DFT results

According to a mean-field microkinetic model on RPBE//rev-vdW-DF2 (worse than guessing on published processes), thermal-mode ALD Mo on Mo(321) (precursor: MoOCl₄, co-reactant: H₂O) (doses: 10 Pa for 2 s then 100 Pa for 10 s, with 5 s purges) (remark: this model missed its lab check; every site acts as a step edge in the model; saturation is unsure, as dense layers rebuild the surface; no growth of Mo, with solid MoCl2 favoured; that may be false, as this functional puts deposition too far uphill; not yet steady) has a net per-cycle Mo growth at 100 °C of 0.00 atoms/nm².